Calculated properties

the dissociation of adsorbed MoF6 into adsorbed MoF5 and F on H-precovered Mo(110) (5.3 H atoms per nm²) (1.12 nm² surface supercell) was studied in harmonic transition-state theory on rev-vdW-DF2 (remark: this method missed its lab check on clean surfaces' barriers; DFT didn't follow the whole path; the saddle is mainly another motion than the bond's breaking; may be too fast, as any rise to the separated fragments isn't counted; further bonds break past the saddle), where its log₁₀ of the forward rate constant kf (s⁻¹) at 200 °C equals 8.1, its log₁₀ of the forward rate constant kf (s⁻¹) at 300 °C equals 8.8 and its log₁₀ of the forward rate constant kf (s⁻¹) at 400 °C equals 9.3.

Within harmonic transition-state theory on RPBE//rev-vdW-DF2, the reaction NH3* + F* → NH2* + HF* on the Ru(0001) surface (remark: a lower minimum lies just before the saddle) is found to have a log10 of the forward rate constant in site⁻¹ s⁻¹ at 200 °C and unit coverages of 4.3, a log10 of the forward rate constant in site⁻¹ s⁻¹ at 300 °C and unit coverages of 5.7 and a log10 of the forward rate constant in site⁻¹ s⁻¹ at 400 °C and unit coverages of 6.6.